DFT results

When an aluminum antisite on the yttrium site in YAB (Al<sub>3</sub>B<sub>4</sub>O<sub>12</sub>Y) (in the growth that favours it most) is calculated with r2SCAN with HSE06 band edges, the formation energy with Fermi level in mid gap is 1.99 eV. When Li on Mg's site in MgIn2SnAs4 (I-42m) (in the growth that favours it most) is calculated with r2SCAN+rVV10 with HSE06 band edges, the formation energy with Fermi level in mid gap is 0.61 eV.